{"formula": "NiRhTi₂Sb₂ (112̄0)", "sg": "R3m, no. 160", "case": "film 8.4 angstroms in thickness", "xc": "hybrid DFT (HSE06)", "remark": "doubtful", "computed bandgap energy [eV]": 0.4}
{"formula": "Ga₅AgMg₄ (1 1 0)", "sg": "P4/mmm, no. 123", "case": "film 8.4 angstroms in thickness", "xc": "r2SCAN+SOC", "computed bandgap energy [eV]": 0.0}
{"formula": "SrWGaO5", "sg": "C2/c", "case": "(010) surface, 9.1 Å film", "xc": "hybrid DFT (HSE06)", "computed bandgap energy [eV]": 2.8}
{"formula": "NiZrB₄", "sg": "Cmmm, no. 65", "xc": "DFT (PBEsol)", "computed bandgap energy [eV]": 0.0}
{"formula": "Zr5AgIn4", "sg": "P4/mmm", "xc": "rev-vdW-DF2", "computed bandgap energy [eV]": 0.0}
{"formula": "AlGa₂MgCa", "sg": "I4̄m2, no. 119", "xc": "hybrid DFT (HSE06)", "computed bandgap energy [eV]": 0.0}
{"formula": "Ag3InGa3", "sg": "P63/mmc", "case": "(0001) surface, 9.5 Å film", "xc": "DFT (PBEsol)", "computed bandgap energy [eV]": 0.0}
{"formula": "ZnSnO₂ (0 1 0)", "sg": "Pm, no. 6", "case": "film 11.9 angstroms in thickness", "xc": "HSE03", "computed bandgap energy [eV]": 1.7}
{"formula": "CdPb₄S₂Se₃", "sg": "Cm, no. 8", "xc": "hybrid DFT (HSE06)", "computed bandgap energy [eV]": 0.9}
{"formula": "Y2Se3", "sg": "C2/c", "case": "(010) surface, 18.0 Å film", "xc": "mBEEF", "computed bandgap energy [eV]": 2.1}
{"formula": "Ag2HgGeSe4", "sg": "I-42m", "xc": "HISS+SOC", "computed bandgap energy [eV]": 0.7}
{"formula": "W₅As₄ (1 1 0)", "sg": "I4/m, no. 87", "case": "film 13.6 angstroms in thickness", "xc": "DFT (PBEsol)", "computed bandgap energy [eV]": 0.0}
{"formula": "Hg₃BeS₄ (1 0 0)", "sg": "I4̄2m, no. 121", "case": "film 8.4 angstroms in thickness", "xc": "r2SCAN+D3(BJ)", "computed bandgap energy [eV]": 1.2}
{"formula": "CuLiNaF₆ (112̄0)", "sg": "P312, no. 149", "case": "film 10.1 angstroms in thickness", "xc": "r2SCAN+D3(BJ)-ATM", "computed bandgap energy [eV]": 0.0}
{"formula": "Sr₂SiO₄ (0 1 0)", "sg": "P2₁/m, no. 11", "case": "film 14.2 angstroms in thickness", "xc": "hybrid DFT (HSE06)", "computed bandgap energy [eV]": 5.0}
{"formula": "Y2Co3Ge", "sg": "P63/mmc", "xc": "HSE12s", "computed bandgap energy [eV]": 0.0}